Computed values

1. Ca2 Fe1 O6 Sb1 [#11]: PBE (remark: not the ground state) lattice parameter along the a axis 5.507 angstrom, cell parameter along the b axis 7.769 angstrom, unit-cell parameter c 5.666 angstrom, ρ_calc 4.847 g/cm³, mean distance to the closest neighbouring atom 2.071 angstrom, β (conventional cell) 90.35 degrees
2. Co1 Fe1 Mn2 [#47], biaxially strained by +1% in the (001) plane: LDA lattice parameter along the a axis 2.722 angstrom, cell parameter along the b axis 3.940 angstrom, unit-cell parameter c 3.923 angstrom, ρ_calc 8.865 g/cm³, mean distance to the closest neighbouring atom 2.388 angstrom, minimum distance from Fe to its nearest neighbors 2.388 angstrom
3. chalcopyrite CuGaSe2, uniaxial [110] strain of +2%: PBEsol lattice parameter along the a axis 5.631 angstrom, unit-cell parameter c 10.95 angstrom, ρ_calc 5.573 g/cm³, mean distance to the closest neighbouring atom 2.400 angstrom, minimum distance from Se to its nearest neighbors 2.388 angstrom, maximum first-shell bond length around selenium 2.445 angstrom; vs experimental value: unstrained CuGaSe2 (chalcopyrite, I-42d): a = 5.61 Å (300 K), density = 5.57 g/cm³ (X-ray density, X-ray diffraction)
4. Cd1 S4 Zn3 [#156]: PBEsol lattice parameter along the a axis 3.855 angstrom, unit-cell parameter c 12.77 angstrom, ρ_calc 4.413 g/cm³, mean distance to the closest neighbouring atom 2.342 angstrom